Calculated properties

r2SCAN predicts that monoclinic dibismuth trimolybdenum dodecaoxide (Bi₂Mo₃O₁₂) in P2₁/c has a Bi RMS displacement per axis at 0 K of 0.033 Å, a Mo RMS displacement per axis at 0 K of 0.037 Å and an O RMS displacement per axis at 0 K of 0.063 Å. r2SCAN predicts that pyrochlore Pt₂Y₂O₇ has an Y RMS displacement per axis at 0 K of 0.035 Å, a Pt RMS displacement per axis at 0 K of 0.024 Å and an O RMS displacement per axis at 0 K of 0.051 Å.